Computed values

Calculations on Al(N(CH3)2)(iPr-amd) adsorbed on Al/Cu-terminated η2-CuAl(001) (axes b < c < a) (iPr-amd: N,N'-diisopropylacetamidinate) with rev-vdW-DF2 yield a longest carbon-nitrogen bond length in the adsorbate of 1.48 Å.

With RPBE//rev-vdW-DF2, we obtain for the reaction Ti(cyclo[CCHCHCHCH])* → Ti* + cyclo[CCHCHCHCH]* on Si/Ti-terminated Ti5Si3(0001) (remark: this method puts whole depositions too far uphill; the program warned about an electronic state) a reaction energy at infinite separation of the adsorbed species of 0.55 eV.

With rev-vdW-DF2, we obtain for adsorbed CH on NiSi(111) (mixed Ni/Si termination, O precoverage 13.0 nm⁻²) (slab area 1.16 × 10⁻¹⁴ cm² per cell) (remark: the surface itself rearranges; the layer rearranges into a lower form than its reference; the layer has a lower arrangement that the search missed; may include a further rebuilding of the surface) a nearest surface Si distance from adsorbate C of 1.80 Å, a nearest surface Ni distance from adsorbate C of 2.01 Å and a r(C–H) within the adsorbate of 1.10 Å.

With transition-state theory on r²SCAN+rVV10 with PBEsol's prefactor, we obtain for a single Sn atom adsorbed at the B step edge (triangular microfacet) of Pt(111) (remark: this method missed its lab check on barriers; the slab's magnetism may be an artefact) a hopping rate per path along the step edge, at its foot, at 25 °C of 420000 s⁻¹, a hopping rate per path along the step edge, at its foot, at 100 °C of 8.7e+06 s⁻¹, a hopping rate per path along the step edge, at its foot, at 250 °C of 2.8e+08 s⁻¹ and a hopping rate per path along the step edge, at its foot, at 400 °C of 1.9e+09 s⁻¹.

With harmonic transition-state theory on r²SCAN+rVV10//rev-vdW-DF2, we obtain for splitting of CH<sub>3</sub>OH* into co-products CH<sub>3</sub>* and OH* on the (100) face of iridium (remark: the same calculation in rev-vdW-DF2 missed its lab check on barriers) a log10 of the forward rate constant in s⁻¹ at 200 °C of -1.9, a log10 of the forward rate constant in s⁻¹ at 300 °C of 0.8, a log10 of the forward rate constant in s⁻¹ at 400 °C of 2.7, a log10 k<sub>b</sub> (s⁻¹ per site, unit coverages) at 300 °C of -6.9 and a log10 of the reaction probability per gas-surface collision at 300 °C of -7.7.

With r²SCAN+rVV10//rev-vdW-DF2, we obtain for the surface dissociation step SiCl<sub>2</sub>F<sub>2</sub>* + * → SiClF<sub>2</sub>* + Cl* on Co/Si-terminated CoSi<sub>2</sub>(110) (remark: not checked against measurements) a reaction energy at infinite separation of the adsorbed species of -0.91 eV.

Calculations on a complex of a substitutional S impurity and interstitial F in diamond-cubic germanium (ground-state configuration in each charge state) with DFT-HSE06 yield a (+1/-1) charge transition level above the VBM at -1.5% hydrostatic volume change of 0.716 eV, a thermodynamic transition level +1/-1 above the valence band edge for -2% biaxial strain on (001), in the most stable defect orientation of 0.565 eV and a CTL (+1/-1) from the valence band edge at -1% strain, [110] uniaxial loading, most favourable orientation of 0.618 eV.

With DFT-r2SCAN, we obtain for an O atom (bonded to 1 Ga and 2 Zn; to 1 Ga and 3 Zn without the defect; 2.58 Å from the defect) at an O vacancy (charge 0; the missing O was bonded to 4 Zn; nearest metals Zn at 1.8 Å, Zn at 1.8 Å, Zn at 1.9 Å, Zn at 3.0 Å and Ga at 3.3 Å) in amorphous gallium zinc oxide with an atomic Ga:Zn ratio of 1:1 (remark: not checked against measurements; a learned potential made the glass; with the core hole its sign may differ) an initial-state ΔBE(O 1s) vs. the O mean in the defect-free film of 0.06 eV and an initial-state O 1s core-level shift (CLS) from the same atom's binding energy in the pristine structure of -0.11 eV.

Calculations on a complex of a Zr atom occupying a Hf lattice site and a vacancy on the O sublattice in hafnia [Pca2<sub>1</sub>] (charge +1, spin 1/2, on the O site with 3 Hf at a mean 2.10 Å, about C1 symmetry, nucleus: O with 2 Hf at 2.05 to 2.15 Å and 1 Zr at 2.12 Å, 2.12 Å from the atom with the most spin) with PBEsol on HSE06 geometries (remark: the electron may be partly the host's own) yield a ¹⁷O Fermi contact term of -7.37 MHz, a uniaxial hyperfine constant b of the oxygen-17 nucleus (A∥ = a + 2b) of -3.07 MHz, a ¹⁷O nuclear quadrupole coupling e²Qq/h of 0.76 MHz and a spin density integrated over the atom's Voronoi cell of 0.045 electrons.

Calculations on the band of the rock of CH3 bonded to C (mixed with the rock of CH2 bonded to C and O; the 3rd highest in wavenumber of 3 such; one mode per cell) at the reacting site after the step O-H* + SiMe3(OEt) → O-SiMe2(OEt)* + CH4 on amorphous SiO2 with 4.1 OH per nm² (1.5 nm² cell) with r²SCAN+rVV10 (remark: one small patch, and a learned potential made the glass; the product may have lower forms) yield a proportion of the band due to the named motion of 41 %.

With DFT-r2SCAN, we obtain for Pt on Ta's site in ferroelectric LiTaO3 [R3c] a shortest Pt–O bond length, q = 0 of 1.96 Å, an off-centre displacement of the Pt atom at charge 0 of 0.10 Å, a shortest Pt–O bond length, q = -1 of 2.01 Å, an off-centre displacement of the Pt atom at charge -1 of 0.11 Å, a shortest Pt–O bond length, q = -2 of 2.03 Å and an off-centre displacement of the Pt atom at charge -2 of 0.09 Å.

With DFT-HSE06, we obtain for a Nb atom occupying a Sb lattice site in Bi1 Sb1 Te3 [P2/m] (ordered phase of the alloy) (remark: an unsure finite-size correction; a charge may not be stable; this method missed its lab check on levels) a ZPL energy for electron capture by the +1 charge state of 0.37 eV, a Franck–Condon shift for electron capture at charge +1 of 0.11 eV, a vertical emission energy for radiative electron capture by the +1 state of 0.27 eV and a PL FWHM (300 K, electron capture, initial charge +1) of 0.18 eV.

With DFT-PBEsol, we obtain for wurtzite GaN with Mg on 8.33% of the cation sites and Hf on 8.33% of the cation sites ((0001) film at -2% biaxial strain, one quasi-random Ga40Mg4Hf4N48 cell, uniform polarization reversal through the layered hexagonal structure) (remark: the same calculation in r2SCAN+rVV10 missed its lab check; real films switch at far lower fields) an intrinsic coercive field for forward switching, from the steepest slope of the energy path of 41.3 MV/cm and a theoretical intrinsic coercivity from the steepest slope of the polarization-reversal path, backward of 40.7 MV/cm.

With G0W0@ωB97X-D3(BJ)//ωB97X-D3(BJ), we obtain for gaseous Pt(OH)(Me-amd) (name: (N,N'-dimethylacetamidinato)(hydroxo)platinum) (remark: not checked against measurements) a BE of occupied level 19 (levels counted from the highest, degeneracies grouped) of 18.0 eV, a BE of occupied level 20 (levels counted from the highest, degeneracies grouped) of 21.6 eV, a BE of occupied level 21 (levels counted from the highest, degeneracies grouped) of 23.6 eV, a BE of occupied level 22 (levels counted from the highest, degeneracies grouped) of 24.4 eV, a BE of occupied level 23 (levels counted from the highest, degeneracies grouped) of 27.1 eV and a BE of occupied level 24 (levels counted from the highest, degeneracies grouped) of 29.0 eV.

With PBEsol on HSE06 geometries, we obtain for a complex of a Zn atom occupying a Ga lattice site and interstitial Li in monoclinic gallium(III) oxide (charge +1, spin 1/2, on the Ga site with 4 O at a mean 1.84 Å, about C1 symmetry, nucleus: Ga with 6 O at 1.92 to 2.08 Å, 2.01 Å from the atom with the most spin) (remark: the isotropic part lacks core polarization) an isotropic hyperfine parameter a(⁶⁹Ga) of -42.1 MHz and a Ga-69 dipolar hyperfine constant A<sub>dip</sub> (A∥ = A<sub>iso</sub> + 2A_dip) of -0.16 MHz.

With RPBE//rev-vdW-DF2, we obtain for an adlayer of atomic F on Al/Cu-terminated θ-CuAl2(101) (1.41 nm² cell) (remark: not checked against measurements; the surface itself rearranges; at best metastable in rev-vdW-DF2; lies above a mixture of thinner and denser layers in rev-vdW-DF2) an adsorbate formation energy averaged over the layer, 8.5 nm⁻², with the chemical potential set by F<sub>2</sub>(g) of -3.91 eV.

With DFT-r2SCAN, we obtain for interstitial H in amorphous In-Si oxide (In:Si = 5:1) (remark: a learned potential made the glass; not checked against measurements) a standard deviation across sites of the minimum activation energy for a single proton jump to another O, in the +1 charge state of 0.28 eV.

With r²SCAN + T-matrix and Boltzmann transport, we obtain for a C atom occupying an O lattice site in zincite (zinc(II) oxide) (1×10²⁰ cm⁻³ defects in the +4 charge state, C displaced on relaxation into an interstitial–vacancy-like pair, without phonon–carrier scattering) (remark: this method missed its lab check on dopants that give free carriers; the defect's scattering is probably a little low; rough, as an atom is too loosely held to be harmonic) a lattice thermal conductivity perpendicular to the c axis at 300 K of 13.1 W m-1 K-1 and a κ<sub>L</sub> ∥ c at 300 K of 14.4 W m-1 K-1.

Calculations on the gas-phase dissociative ionization e⁻ + SeCl(NEt2) → SeCl⁺ + NEt2 + 2 e⁻ with CCSD(T)//ωB97X-D3(BJ) (remark: not checked against measurements) yield an E<sub>th</sub> (thermochemical, 0 K) of 11.72 eV.

Calculations on the ligand transfer Cl* + Hacac → acac* + HCl, which hands acac to a top La atom (originally bonded to 8 Cl) on LaCl3(10-10) (1.96 nm² cell) with transition-state theory on RPBE//r²SCAN+rVV10 (remark: r2SCAN+rVV10 missed its lab check on barriers; a lower path may exist) yield a log10 of the gas-surface reaction rate per open site in s⁻¹ at 1 Torr and 250 °C, gas phase as the initial state of -4.4 and a log10 of the gas-surface reaction rate per open site in s⁻¹ at 1 Torr and 350 °C, gas phase as the initial state of -3.6.

With DFT-PBEsol, we obtain for B4 Nb3 [Immm] (remark: not checked against measurements) an areal ballistic conductance for transport normal to the (001) plane of 0.636 ×10¹⁵ S/m², an areal ballistic conductance for transport normal to the (100) plane of 0.829 ×10¹⁵ S/m², an areal ballistic conductance for transport normal to the (010) plane of 0.739 ×10¹⁵ S/m², an areal ballistic conductance for transport normal to the (110) plane of 0.743 ×10¹⁵ S/m², an areal ballistic conductance for transport normal to the (101) plane of 0.821 ×10¹⁵ S/m² and an areal ballistic conductance for transport normal to the (011) plane of 0.735 ×10¹⁵ S/m².

With r²SCAN+rVV10, we obtain for Ce-substituted Pca2₁ HfO<sub>2</sub>, 6.25% of cation sites ((001)-oriented film at +3% epitaxial strain, biaxial, one Hf<sub>30</sub>Ce<sub>2</sub>O<sub>64</sub> special quasirandom structure, uniform switching in which polar layers become spacers and vice versa) (remark: this method missed its lab check; the path passes a structure below both polar states; real films switch at far lower fields) an intrinsic coercive field for forward switching, from the steepest slope of the energy path of 23.7 MV/cm and a theoretical intrinsic coercivity from the steepest slope of the polarization-reversal path, backward of 27.2 MV/cm.

Calculations on a free-standing 0.38 nm thick (101) film of ditungsten nitride [I4<sub>1</sub>/amd] (6-atomic-layer slab, W-terminated on both sides, each cut 0.94 Å above the next N/W layer, transport along [1-1-1] at 300 K) with RPBE on rescaled r²SCAN geometries (remark: not checked against measurements) yield a G<sub>ball</sub>/W (ΔE<sub>F</sub> = -0.2 eV) of 4.90 G₀/nm, a G<sub>ball</sub>/W (ΔE<sub>F</sub> = -0.1 eV) of 5.00 G₀/nm, a G<sub>ball</sub>/W (ΔE<sub>F</sub> = +0.1 eV) of 4.88 G₀/nm and a G<sub>ball</sub>/W (ΔE<sub>F</sub> = +0.2 eV) of 4.81 G₀/nm.

With r²SCAN molecular dynamics, we obtain for the recoil ejection of Cl from the surface of H/Si(100)-(2×1) (1 H per dimer atom) + HCl (2.5 nm⁻²) (kick along the outward normal to the Cl atom, which has 1 Cl-Si bond to the surface and is outermost, 1.18 nm² cell at 0 K, one trajectory after a recoil of 4.792 eV, the departing fragment being the kicked atoms with any ligands that hung on them, less any that have broken away) a peak force opposing the fragment's departure of 2.73 eV/Å and a rise of the departing fragment at the peak restoring force of 2.12 Å.